compound  symmetry  case  method  remark  result
AgAuS  C2/c  -  optB88-vdW  doubtful: it includes the strain energy of another functional's geometry  energy relative to the P21/m order 4.795 meV/atom
TiRuBi2O8  Amm2  -  r2SCAN meta-GGA  -  formation energy -1.7 eV per atom
NaLuTe2  R-3m  -  HSE06 hybrid DFT  -  volume 31 Å³ per atom
AgCu2I4  P-42m  +2% biaxial strain in the (110) plane  HSEsol  -  calculated band gap 0.0 eV
Sc6AsN5  P31m  +1% biaxial strain in the (0001) plane, other dimensions held  HSE06 hybrid DFT  -  calculated band gap 2.7 eV
pyrite-type platinum dinitride  -  +1.5% uniaxial strain along [001]  HSE06 hybrid DFT  -  density 13.38 g/cm³; mean distance to the nearest neighbour 1.632 Å; shortest distance from Pt to its first shell of neighbours 2.066 Å; longest distance from Pt to its first shell of neighbours 2.092 Å; mean transverse strain -0.152 %
ZnGeTe  P3m1  -  MS-PBEl  -  density of states within about 0.2 eV of the Fermi level 0.356 states/eV per atom; mean Fermi velocity 8.207 10⁵ m/s
InAl3N2P2  P3m1  -  vdW-DF-cx  doubtful: it includes the strain energy of another functional's geometry  formation energy -0.5 eV per atom
Mn2CoAl  F-43m  -1.5% biaxial strain in the (110) plane  MACE-MPA-0 (machine-learned potential)  -  energy relative to the unstrained cell 4.900 meV/atom; mean in-plane stress, positive in tension -4.613 GPa
Cu6BiSbSe8  Amm2  +3.6% biaxial strain in the (001) plane  PET-MAD-S 1.6 (machine-learned potential)  -  energy relative to the unstrained cell 7.531 meV/atom; mean in-plane stress, positive in tension 1.342 GPa
Zr2MoSi2  P4/mbm  +3.6% shear strain between [110] and [001]  DFT (PBEsol)  -  density of states within about 0.2 eV of the Fermi level 0.363 states/eV per atom; energy relative to the unstrained cell 9.540 meV/atom; shear stress 5.038 GPa
MnPtCu2  P4/mmm  -  DFT-LDA  -  net magnetic moment 1.1 μB per atom